Calculated properties

Ta4Mo5 (I4/mmm), Nb on the Ta site, 1 in 12 by OFR2 (remark: doubtful: it includes the strain energy of another functional's geometry) => energy of substitution 0.06 eV
HfZrAsP (P-6m2) by PET-OMat-S (machine-learned potential) (remark: without LO-TO splitting) => highest-frequency Γ mode without LO–TO splitting 374 1/cm
Fe4ZnGa (100) surface (C2/m), 7.0 Å film by HISS (remark: doubtful: the cells may differ in a second way, such as a distortion that only some of them made, so their differences needn't come from the stated change) => net spin moment 1.88 μ_B/atom
Zr3Ti4N7 (R-3m), C on the N site (site 4 of 4), 14.3% C by optB88-vdW => density of electronic states g(E) within roughly 0.4 eV on either side of the Fermi level 0.378 states/eV per atom
Li2CaBr4 (010) surface (C2/m), 8.5 Å film by HSE06 => electron affinity (EA) 2.14 eV
ZrIrPt2 (P4/mmm), Na on the Zr site, 1 in 8 by HSE06 => density of electronic states g(E) within roughly 0.4 eV on either side of the Fermi level 0.470 states/eV per atom
CaMg2Cu4 (101) surface (I4/mcm), 11.1 Å film by LDA => vacuum work function 3.32 eV
hafnium disilicide (C2/c) by OFR2 => density of electronic states g(E) within roughly 0.4 eV on either side of the Fermi level 0.262 states/eV per atom
TaNiSi (11-20) surface (R-3m), 7.7 Å film by PBEsol => vacuum work function 4.47 eV
PbSnSTe (010) surface (Cm), 6.4 Å film by r2SCAN => ionization potential (IP) 4.68 eV
NaIn2I3 (Immm) by PET-OMat-S (machine-learned potential) => arithmetic mean of the Voigt and Reuss shear moduli 5.96 GPa, Young's modulus (Voigt–Reuss–Hill average) 15.62 GPa, Poisson's ratio (Voigt–Reuss–Hill average) 0.310, longitudinal sound speed in the polycrystalline material 2.249 km s⁻¹, shear sound speed (polycrystalline) 1.179 km s⁻¹, Debye temperature derived from elastic moduli 114.0 K
copper gallium diselenide (I-42m) by HSE06 => bulk modulus 30 GPa [experiment: CuGaSe2 (chalcopyrite, I-42d): bulk modulus 71 GPa]
Mg2Cd3Hg3Se2Te6 (P1) by PET-MAD-S 1.6+D3(BJ) (machine-learned potential) => shear sound speed (polycrystalline) 1.405 km s⁻¹, Debye temperature derived from elastic moduli 147.3 K
ZrPdIn2 (Cmcm) by LDA (remark: doubtful: it includes the strain energy of another functional's geometry) => heat of formation -0.46 eV atom⁻¹
TiPtSe4, isolated sheet by HSE06 => theoretical width of the largest electronic gap close to E_F 1.187 eV, theoretical highest occupied to lowest unoccupied eigenvalue gap 1.187 eV
HfTe5 (Cmcm), V substituting for Hf, 1 in 6 by rVV10 (remark: doubtful) => net spin magnetisation per cell 0.987 μB, highest spin moment of any atom 1.238 μB